First-principles data

| crystal | case | functional | remark | result |
|---|---|---|---|---|
| SiO$_2$/Si$_3$N$_4$ interface | Si dangling bond (backed by three N) with B in place of the Si (charge -2; 6.6 Å into the amorphous Si3N4 from the interface; nearest its centre are B at 0.0 Å, N at 1.5 Å and N at 1.5 Å) in a stack | PBEsol on HSE06 geometries | atoms' shifts narrowly missed their lab check; one small model of the interface; its carriers may lie in a trap of the stack's own | initial-state N 1s BE shift due to the defect for the atom with the 3rd highest of 3 distinct values 1.5 Å from its center -1.08 eV; defect-induced N 1s XPS binding energy shift in the initial-state approximation for an atom located 1.5 Å from the center of the defect, ranked 2nd of the 3 types there in descending order of value -0.81 eV; defect-induced N 1s core-level binding energy shift (initial-state approximation, single atom at 1.5 Å from the defect centre, highest-valued of 3 groups there) -0.66 eV; initial-state contribution to the defect-induced N 1s binding-energy shift of an atom 2.4 Å from the defect's center -0.89 eV; initial-state contribution to the defect-induced Si 2p binding-energy shift of an atom 2.6 Å from the defect's center -1.03 eV; initial-state Si 2p binding-energy shift caused by the defect (one atom 2.8 Å from the defect's centre, the 4th highest in value of 4 sorts there) -1.54 eV |
| Al$_{0.25}$Ga$_{0.75}$N/GaN(0001) with the Al$_{0.25}$Ga$_{0.75}$N coherently strained to the substrate | interstitial H (charge +1; 5.0 Å into the GaN from the interface at the Ga face (0001) of GaN; nearest its centre are H at 0.0 Å, N at 1.0 Å and Ga at 1.9 Å) in a stack | PBEsol on HSE06 geometries | atoms' shifts narrowly missed their lab check; one small model of the interface; the alloy is an ordered stand-in | initial-state contribution to the defect-induced N 1s binding-energy shift of an atom 1.0 Å from the defect's center 0.70 eV; initial-state contribution to the defect-induced Ga 2p binding-energy shift of an atom 1.9 Å from the defect's center 1.20 eV; defect-induced Ga 2p XPS binding energy shift in the initial-state approximation, averaged over 3 atoms located 2.4 Å from the center of the defect 0.36 eV; defect-induced N 1s XPS binding energy shift in the initial-state approximation, averaged over 3 atoms located 2.7 Å from the center of the defect 0.54 eV; defect-induced N 1s XPS binding energy shift in the initial-state approximation, averaged over 6 atoms located 3.3 Å from the center of the defect 0.30 eV; defect-induced Ga 2p XPS binding energy shift in the initial-state approximation, averaged over 2 atoms located 3.4 Å from the center of the defect 0.33 eV |
| TiN(001)/m-ZrO$_2$(010)/TiN(001) (+5.5 O/nm²) | Mg on Zr's site (3.2 Å into the monoclinic ZrO2(010) from the electrode's outer plane; nearest its centre are Mg at 0.0 Å, O at 2.0 Å and O at 2.0 Å) in a stack | PBEsol on r2SCAN geometries | atoms' shifts narrowly missed their lab check; one small model of the interface; includes a wider rearrangement of the stack | initial-state contribution to the defect-induced N 1s binding-energy shift of an atom 3.5 Å from the defect's center -0.24 eV; initial-state contribution to the defect-induced Zr 3d binding-energy shift of an atom 3.6 Å from the defect's center -0.17 eV; initial-state contribution to the defect-induced O 1s binding-energy shift of an atom 3.6 Å from the defect's center -0.08 eV |
| Al$_{0.25}$Ga$_{0.75}$N with Si$_3$N$_4$ films on its polar faces | Ga dangling bond (backed by three N) (charge -1; 0.5 Å into the Al0.25Ga0.75N from the interface at the metal face (0001) of Al0.25Ga0.75N; nearest its centre are Ga at 0.0 Å, N at 2.0 Å and N at 2.0 Å) in a stack | PBEsol on HSE06 geometries | atoms' shifts narrowly missed their lab check; one small model of the interface; the defect has rebonded away from its first site | initial-state contribution to the defect-induced N 1s binding-energy shift of an atom 3.1 Å from the defect's center -0.50 eV; initial-state contribution to the defect-induced Ga 2p binding-energy shift of an atom 3.2 Å from the defect's center -0.30 eV; defect-induced ΔE$_B$(Al 2p) (initial state, one atom 3.2 Å from the defect center, lower of 2 distinct values there) -0.29 eV; defect-induced initial-state Al 2p binding-energy shift for one atom 3.2 Å from the defect center (higher-valued of 2 site types at that distance) -0.18 eV; defect-induced Al 2p XPS binding energy shift in the initial-state approximation, averaged over 2 atoms located 3.3 Å from the center of the defect -0.27 eV; initial-state contribution to the defect-induced Ga 2p binding-energy shift of an atom 3.3 Å from the defect's center -0.25 eV |